First-principles data

Ta5ZrC5 in C2/m, #12
functional: DFT (r2SCAN)
DOS at E_F with SOC: 0.27 per eV per atom
cohesive energy with SOC: 8.12 eV atom⁻¹

AuYCa2 in P4mm, #99
functional: DFT (r2SCAN)
DOS at E_F with SOC: 0.72 per eV per atom

Ti2RhIr in Cmmm
functional: DFT (r2SCAN)
DOS at E_F with SOC: 1.06 per eV per atom
cohesive energy with SOC: 6.10 eV atom⁻¹

Chevrel-phase Mo6HgS8
functional: DFT (r2SCAN)
DOS at E_F with SOC: 0.54 per eV per atom

Ba3Ho2OsO9 in P-3m1
functional: DFT (r2SCAN)
remark: 4f levels left out
DOS at E_F with SOC: 0.19 per eV per atom

Hf4GeC3 in P63/mmc, #194
functional: DFT (r2SCAN)
DOS at E_F with SOC: 0.23 per eV per atom

InAuMgSc in F-43m, #216
functional: DFT (r2SCAN)
DOS at E_F with SOC: 0.32 per eV per atom

HfMg4 in I4/mmm, #139
functional: DFT (r2SCAN)
DOS at E_F with SOC: 0.47 per eV per atom
cohesive energy with SOC: 2.52 eV atom⁻¹

In2AuAg8 in C2/m, #12
functional: DFT (r2SCAN)
DOS at E_F with SOC: 0.26 per eV per atom

Pd2La2Sb in P4/mbm, #127
functional: DFT (r2SCAN)
DOS at E_F with SOC: 0.66 per eV per atom

Ni2NbTeSe2 in P21/m, #11
functional: r2SCAN+rVV10
DOS at E_F with SOC: 0.49 per eV per atom

AlIrNiTa in F-43m, #216
functional: DFT (r2SCAN)
DOS at E_F with SOC: 0.62 per eV per atom
cohesive energy with SOC: 6.14 eV atom⁻¹

PtRhP in F-43m, #216
functional: DFT (r2SCAN)
DOS at E_F with SOC: 0.50 per eV per atom
cohesive energy with SOC: 5.17 eV atom⁻¹

Hf in Fmm2, #42
functional: DFT (r2SCAN)
DOS at E_F with SOC: 1.22 per eV per atom
cohesive energy with SOC: 5.94 eV atom⁻¹
experiment: Hf (hexagonal, P63/mmc): cohesive energy 6.44 eV per atom

Sn2In3Rh6B2 in P-62m, #189
functional: DFT (r2SCAN)
DOS at E_F with SOC: 0.28 per eV per atom

Ac3CeN4 in Pmn21, #31
functional: DFT (r2SCAN)
DOS at E_F with SOC: 0.36 per eV per atom

NiMnTa in Imma, #74
functional: DFT (r2SCAN)
DOS at E_F with SOC: 1.03 per eV per atom
cohesive energy with SOC: 5.28 eV atom⁻¹

Rh2InTe3 in P-3m1, #164
functional: DFT (r2SCAN)
DOS at E_F with SOC: 0.62 per eV per atom

TiU2S5 in Pnma, #62
functional: DFT (r2SCAN)
DOS at E_F with SOC: 0.37 per eV per atom

HfNiSrS3 in P21/m, #11
functional: DFT (r2SCAN)
DOS at E_F with SOC: 0.14 per eV per atom

NiTa2 in Fmmm, #69
functional: DFT (r2SCAN)
DOS at E_F with SOC: 0.85 per eV per atom
cohesive energy with SOC: 6.63 eV atom⁻¹

Ir2CoScB2 in Cmmm, #65
functional: DFT (r2SCAN)
DOS at E_F with SOC: 0.23 per eV per atom
cohesive energy with SOC: 6.27 eV atom⁻¹

InLa4Te2Se in P2/m, #10
functional: r2SCAN+rVV10
DOS at E_F with SOC: 0.55 per eV per atom

Nb4AuSnC2 in P-6m2
functional: DFT (r2SCAN)
DOS at E_F with SOC: 0.46 per eV per atom

BiSnIn2 in P4/mmm, #123
functional: r2SCAN+rVV10
DOS at E_F with SOC: 0.47 per eV per atom

Cu3PdBa2Sb4 in P-4m2, #115
functional: DFT (r2SCAN)
DOS at E_F with SOC: 0.38 per eV per atom

In3Au2Ba3 in Cmcm, #63
functional: DFT (r2SCAN)
DOS at E_F with SOC: 0.64 per eV per atom

Ti6BBi2 in P-62m, #189
functional: DFT (r2SCAN)
DOS at E_F with SOC: 0.31 per eV per atom

SrNiSnAs in Cmcm
functional: DFT (r2SCAN)
DOS at E_F with SOC: 0.51 per eV per atom

GaIrNb2 in Pmmm, #47
functional: DFT (r2SCAN)
DOS at E_F with SOC: 0.56 per eV per atom

Pd8Ge2Bi in C2/m, #12
functional: DFT (r2SCAN)
DOS at E_F with SOC: 0.39 per eV per atom

IrNi3La2As4 in P-4m2, #115
functional: DFT (r2SCAN)
DOS at E_F with SOC: 0.37 per eV per atom